Tl2CdSnTe4 (space group I-42m), (110) surface by r2SCAN → ionization potential (IP) 4.65 eV
orthorhombic GePdPrSi (space group Cmcm, orthorhombic) by r2SCAN → CIELAB a* − b* -1.8
orthorhombic Ca2IrSr (space group Cmcm, orthorhombic) by r2SCAN → formation energy from the elements -0.27 eV/atom
cubic AlAu2Zr (space group Fm-3m, cubic) by Meep, on r2SCAN → extinction ratio of the wire grid at 365 nm 28.9 dB, optical transmission through the wire-grid polarizer (WGP) at 365 nm 65 %